First-principles data

When an In atom (with a share of the trapped electrons; neighbours O at 2.18, 2.21, 2.24 and 2.31 Å; nearest metal In at 2.81 Å; 2.14 Å from the defect) at an O vacancy holding one H (charge -1; as H on metal; the missing O was bonded to 3 In and 1 Zn; nearest metals In at 1.9 Å, In at 2.1 Å, In at 2.6 Å, Zn at 2.7 Å and In at 2.9 Å) in amorphous In-Zn-O with In:Zn = 2:1 is calculated with r²SCAN (remark: not checked against measurements; a learned potential made the glass; it may ionize in a larger cell; metals trap two of the electrons, and in HSE06 such forms are almost never as stable as charge +1; without the cell's charged background, about 0.2 eV higher per unit of positive charge; with the core hole its sign may differ), the In 1s binding energy shift without final-state effects, relative to the In average in the defect-free film is 0.48 eV and the In 1s BE shift (initial state only, same atom, defective minus pristine) is 0.12 eV.